{"formula": "C dangling bond (backed by three C, a C on a Si site of the top layer) with N in place of the C near the interface of SiO2 on the polar faces of 4H-SiC (model 4)", "case": "4H-SiC(0001) Si-face/SiO2, interface no. 1, 1.1 Å on the semiconductor side", "xc": "TASK", "remark": "one site in one model; shallow levels aren't counted", "equilibrium defect charge at E_F − E_V = 0, referenced to the 4H-SiC valence band [e]": 1, "stable charge state for E_F at the 4H-SiC conduction band minimum [e]": -1}
{"formula": "interstitial H near the interface of Al2O3 on 4H-SiC(0001)", "case": "4.8 Å into the 4H-SiC from interface 2, the C face, (000-1), of 4H-SiC against Al2O3, bonded to 1 C + 1 Si at charge +1, bonded to 3 Si at charge -1", "xc": "r²SCAN", "remark": "one site in one model; shallow levels aren't counted", "equilibrium defect charge at E_F − E_V = 0, referenced to the 4H-SiC valence band [e]": 1, "stable charge state for E_F at the 4H-SiC conduction band minimum [e]": -1}